When trigonal NaAgIrF6 (P-31c) is calculated with DFT-r2SCAN, the electron density-of-states effective mass is 8.0 mₑ, the N_C (300 K) is 5.7e+20 per cm³, the gap to the next-higher conduction band in the same spin channel is 0.00 eV, the separation between E_c↑ and E_c↓ is 2.33 eV, the hole effective mass is 2.6 mₑ and the effective hole mass for density of states calculations is 1.8 mₑ. We ran DFT-r2SCAN on monoclinic KNa4BiO5 (C2/m) and found that its electron density-of-states effective mass is 0.44 mₑ, its N_C (300 K) is 7.3e+18 per cm³, its energy of the next conduction band above the lowest one is 2.43 eV, its hole effective mass is 4.5 mₑ, its effective hole mass for density of states calculations is 7.1 mₑ and its hole effective density of states (Nv) at room temperature is 4.8e+20 per cm³. When RbNa2GeF8 (P2/m) is calculated with DFT-r2SCAN, the electron density-of-states effective mass is 17 mₑ, the N_C (300 K) is 1.8e+21 per cm³, the gap to the next-higher conduction band in the same spin channel is 4.61 eV, the hole effective mass is 29 mₑ, the effective hole mass for density of states calculations is 24 mₑ and the hole effective density of states (Nv) at room temperature is 3e+21 per cm³. When triclinic C4H4ClCuN2S (P-1) is calculated with r2SCAN+rVV10, the electron density-of-states effective mass is 7.8 mₑ, the N_C (300 K) is 5.5e+20 per cm³, the energy of the next conduction band above the lowest one is 0.21 eV, the hole effective mass is 26 mₑ, the effective hole mass for density of states calculations is 12 mₑ and the hole effective density of states (Nv) at room temperature is 1e+21 per cm³. When chalcopyrite ZnGeSb2 is calculated with r2SCAN+rVV10, the electron density-of-states effective mass is 0.056 mₑ, the N_C (300 K) is 3.4e+17 per cm³, the energy of the next conduction band above the lowest one is 0.03 eV, the hole effective mass is 0.24 mₑ, the effective hole mass for density of states calculations is 0.39 mₑ and the hole effective density of states (Nv) at room temperature is 6.1e+18 per cm³. When monoclinic TlGdP2S6 (P2_1) is calculated with r2SCAN+rVV10, the electron density-of-states effective mass is 16 mₑ, the N_C (300 K) is 1.7e+21 per cm³, the gap to the next-higher conduction band in the same spin channel is 0.00 eV, the separation between E_c↑ and E_c↓ is 0.10 eV, the hole effective mass is 1.2 mₑ and the effective hole mass for density of states calculations is 1.6 mₑ. We ran r2SCAN+rVV10 on KTlReCl6 (P-31c) and found that its electron density-of-states effective mass is 16 mₑ, its N_C (300 K) is 1.6e+21 per cm³, its gap to the next-higher conduction band in the same spin channel is 0.00 eV, its hole effective mass is 5.4 mₑ, its effective hole mass for density of states calculations is 6.2 mₑ and its hole effective density of states (Nv) at room temperature is 3.9e+20 per cm³. We ran r2SCAN+rVV10 on LiCaBrCl2 (P21/m) and found that its electron density-of-states effective mass is 3.1 mₑ, its N_C (300 K) is 1.4e+20 per cm³, its energy of the next conduction band above the lowest one is 0.00 eV, its hole effective mass is 3.8 mₑ, its effective hole mass for density of states calculations is 4.7 mₑ and its hole effective density of states (Nv) at room temperature is 2.6e+20 per cm³. When monoclinic CuPuSnS3 (P2_1/m) is calculated with DFT-r2SCAN, the electron density-of-states effective mass is 3.8 mₑ, the N_C (300 K) is 1.9e+20 per cm³, the gap to the next-higher conduction band in the same spin channel is 0.00 eV, the separation between E_c↑ and E_c↓ is 0.75 eV, the hole effective mass is 3.9 mₑ and the effective hole mass for density of states calculations is 2.2 mₑ. When orthorhombic TlPbI2Br (Cmcm) is calculated with r2SCAN+rVV10, the electron density-of-states effective mass is 0.88 mₑ, the N_C (300 K) is 2.1e+19 per cm³, the energy of the next conduction band above the lowest one is 0.00 eV, the hole effective mass is 0.74 mₑ, the effective hole mass for density of states calculations is 0.80 mₑ and the hole effective density of states (Nv) at room temperature is 1.8e+19 per cm³. When monoclinic BaTa(PO4)2 (C2/m) is calculated with DFT-r2SCAN, the electron density-of-states effective mass is 3.9 mₑ, the N_C (300 K) is 1.9e+20 per cm³, the gap to the next-higher conduction band in the same spin channel is 0.12 eV, the hole effective mass is 15 mₑ, the effective hole mass for density of states calculations is 18 mₑ and the hole effective density of states (Nv) at room temperature is 1.9e+21 per cm³. When α-strontium metasilicate (C2/c) is calculated with DFT-r2SCAN, the electron density-of-states effective mass is 0.47 mₑ, the N_C (300 K) is 8.2e+18 per cm³, the energy of the next conduction band above the lowest one is 1.38 eV, the hole effective mass is 8.7 mₑ, the effective hole mass for density of states calculations is 12 mₑ and the hole effective density of states (Nv) at room temperature is 1.1e+21 per cm³. We ran DFT-r2SCAN on rhombohedral Be2(BO3)Cl (R-3c) and found that its electron density-of-states effective mass is 0.51 mₑ, its N_C (300 K) is 9.2e+18 per cm³, its energy of the next conduction band above the lowest one is 0.44 eV, its hole effective mass is 3.2 mₑ, its effective hole mass for density of states calculations is 6.0 mₑ and its hole effective density of states (Nv) at room temperature is 3.7e+20 per cm³. When tetragonal LiAg2SbSe4 (I-4) is calculated with r2SCAN+rVV10, the electron density-of-states effective mass is 0.15 mₑ, the N_C (300 K) is 1.5e+18 per cm³, the energy of the next conduction band above the lowest one is 1.56 eV, the hole effective mass is 0.73 mₑ, the effective hole mass for density of states calculations is 0.84 mₑ and the hole effective density of states (Nv) at room temperature is 1.9e+19 per cm³. We ran r2SCAN+rVV10 on cubic Ca3AsBr3 (Pm-3m) and found that its electron density-of-states effective mass is 1.2 mₑ, its N_C (300 K) is 3.3e+19 per cm³, its energy of the next conduction band above the lowest one is 0.00 eV, its hole effective mass is 0.57 mₑ, its effective hole mass for density of states calculations is 1.1 mₑ and its hole effective density of states (Nv) at room temperature is 2.9e+19 per cm³. We ran DFT-r2SCAN on trigonal BiScWO6 (P-31c) and found that its electron density-of-states effective mass is 1.7 mₑ, its N_C (300 K) is 5.4e+19 per cm³, its energy of the next conduction band above the lowest one is 0.53 eV, its hole effective mass is 0.56 mₑ, its effective hole mass for density of states calculations is 0.55 mₑ and its hole effective density of states (Nv) at room temperature is 1e+19 per cm³. When monoclinic C6H18Cl2N2O2Zn (P2_1) is calculated with r2SCAN+rVV10, the electron density-of-states effective mass is 0.61 mₑ, the N_C (300 K) is 1.2e+19 per cm³, the energy of the next conduction band above the lowest one is 0.73 eV, the hole effective mass is 14 mₑ, the effective hole mass for density of states calculations is 8.7 mₑ and the hole effective density of states (Nv) at room temperature is 6.5e+20 per cm³. We ran r2SCAN+rVV10 on monoclinic Cs2SiTe4 (C2/m) and found that its electron density-of-states effective mass is 1.0 mₑ, its N_C (300 K) is 2.5e+19 per cm³, its energy of the next conduction band above the lowest one is 0.30 eV, its hole effective mass is 0.86 mₑ, its effective hole mass for density of states calculations is 1.8 mₑ and its hole effective density of states (Nv) at room temperature is 5.9e+19 per cm³. We ran r2SCAN+rVV10 on trigonal Ra3Te2Se (P-3m1) and found that its electron density-of-states effective mass is 1.0 mₑ, its N_C (300 K) is 2.5e+19 per cm³, its energy of the next conduction band above the lowest one is 1.19 eV, its hole effective mass is 0.95 mₑ, its effective hole mass for density of states calculations is 1.7 mₑ and its hole effective density of states (Nv) at room temperature is 5.4e+19 per cm³. We ran DFT-r2SCAN on monoclinic Ba(BrO3)2 (barium bromate) (C2/c) and found that its electron density-of-states effective mass is 4.7 mₑ, its N_C (300 K) is 2.6e+20 per cm³, its energy of the next conduction band above the lowest one is 0.21 eV, its hole effective mass is 6.8 mₑ, its effective hole mass for density of states calculations is 12 mₑ and its hole effective density of states (Nv) at room temperature is 1.1e+21 per cm³. When monoclinic Cu3In3O8 (P2_1/c) is calculated with DFT-r2SCAN, the electron density-of-states effective mass is 10 mₑ, the N_C (300 K) is 8e+20 per cm³, the gap to the next-higher conduction band in the same spin channel is 0.00 eV, the hole effective mass is 6.5 mₑ, the effective hole mass for density of states calculations is 9.4 mₑ and the hole effective density of states (Nv) at room temperature is 7.2e+20 per cm³. When triclinic Tl2NiAsF6 (P-1) is calculated with r2SCAN+U, the electron density-of-states effective mass is 6.2 mₑ, the N_C (300 K) is 3.9e+20 per cm³, the gap to the next-higher conduction band in the same spin channel is 1.62 eV, the hole effective mass is 3.1 mₑ, the effective hole mass for density of states calculations is 3.4 mₑ and the hole effective density of states (Nv) at room temperature is 1.6e+20 per cm³. When monoclinic RbGa2P5O16 (Pc) is calculated with DFT-r2SCAN, the electron density-of-states effective mass is 0.52 mₑ, the N_C (300 K) is 9.4e+18 per cm³, the energy of the next conduction band above the lowest one is 1.18 eV, the hole effective mass is 12 mₑ, the effective hole mass for density of states calculations is 8.5 mₑ and the hole effective density of states (Nv) at room temperature is 6.3e+20 per cm³. When tetragonal Cs2CuBr7 (I4/mmm) is calculated with r2SCAN+rVV10, the electron density-of-states effective mass is 1.3 mₑ, the N_C (300 K) is 3.6e+19 per cm³, the energy of the next conduction band above the lowest one is 1.43 eV, the hole effective mass is 1.6 mₑ, the effective hole mass for density of states calculations is 7.8 mₑ and the hole effective density of states (Nv) at room temperature is 5.5e+20 per cm³. We ran r2SCAN+rVV10 on monoclinic Na3TlPu2Se6 (C2/m) and found that its electron density-of-states effective mass is 10 mₑ, its N_C (300 K) is 8e+20 per cm³, its gap to the next-higher conduction band in the same spin channel is 0.00 eV, its hole effective mass is 3.2 mₑ, its effective hole mass for density of states calculations is 5.4 mₑ and its hole effective density of states (Nv) at room temperature is 3.1e+20 per cm³. We ran r2SCAN+U on monoclinic La2MgVO6 (P2_1/c) and found that its electron density-of-states effective mass is 5.2 mₑ, its N_C (300 K) is 3e+20 per cm³, its gap to the next-higher conduction band in the same spin channel is 0.02 eV, its hole effective mass is 11 mₑ, its effective hole mass for density of states calculations is 8.2 mₑ and its hole effective density of states (Nv) at room temperature is 5.9e+20 per cm³. When rhombohedral K3CuTe2 (R-3c) is calculated with r2SCAN+rVV10, the electron density-of-states effective mass is 0.35 mₑ, the N_C (300 K) is 5.1e+18 per cm³, the energy of the next conduction band above the lowest one is 0.60 eV, the hole effective mass is 3.6 mₑ, the effective hole mass for density of states calculations is 7.4 mₑ and the hole effective density of states (Nv) at room temperature is 5.1e+20 per cm³. When orthorhombic PbReO4Cl (Pmn2_1) is calculated with DFT-r2SCAN, the electron density-of-states effective mass is 13 mₑ, the N_C (300 K) is 1.2e+21 per cm³, the energy of the next conduction band above the lowest one is 0.00 eV, the hole effective mass is 3.3 mₑ, the effective hole mass for density of states calculations is 4.0 mₑ and the hole effective density of states (Nv) at room temperature is 2e+20 per cm³. We ran r2SCAN+U on rhombohedral CaMn2ZrO6 (R3) and found that its electron density-of-states effective mass is 3.1 mₑ, its N_C (300 K) is 1.4e+20 per cm³, its gap to the next-higher conduction band in the same spin channel is 0.77 eV, its separation between E_c↑ and E_c↓ is 1.63 eV, its hole effective mass is 0.89 mₑ and its effective hole mass for density of states calculations is 1.9 mₑ. When monoclinic NaAc2TaO6 (P2_1/c) is calculated with DFT-r2SCAN, the electron density-of-states effective mass is 2.5 mₑ, the N_C (300 K) is 1e+20 per cm³, the energy of the next conduction band above the lowest one is 0.04 eV, the hole effective mass is 4.5 mₑ, the effective hole mass for density of states calculations is 8.7 mₑ and the hole effective density of states (Nv) at room temperature is 6.4e+20 per cm³. We ran r2SCAN+rVV10 on hexagonal RbAuCl2 (P6_3/mmc) and found that its electron density-of-states effective mass is 0.79 mₑ, its N_C (300 K) is 1.7e+19 per cm³, its energy of the next conduction band above the lowest one is 0.64 eV, its hole effective mass is 3.3 mₑ, its effective hole mass for density of states calculations is 9.2 mₑ and its hole effective density of states (Nv) at room temperature is 7e+20 per cm³. We ran r2SCAN+U on orthorhombic Li4AgCrCl8 (Cmmm) and found that its electron density-of-states effective mass is 4.4 mₑ, its N_C (300 K) is 2.3e+20 per cm³, its gap to the next-higher conduction band in the same spin channel is 0.03 eV, its separation between E_c↑ and E_c↓ is 1.28 eV, its hole effective mass is 2.3 mₑ and its effective hole mass for density of states calculations is 6.6 mₑ.